{"compound": "HfZrO4", "space_group": "Pc", "system": "La on Zr's site next to Ta on Hf's site, polar orthorhombic phase, Hf and Zr in alternate (001) planes, charge +1, spin 1/2, about C1 symmetry", "method": "DD-PBE0 on HSE06 geometries", "remark": "a lower, rearranged state exists", "net spin on all the Hf atoms [electrons]": 0.00, "net spin on all the La atoms [electrons]": 0.03, "net spin on all the O atoms [electrons]": 0.99, "net spin on all the Ta atoms [electrons]": 0.00, "net spin on all the Zr atoms [electrons]": -0.02}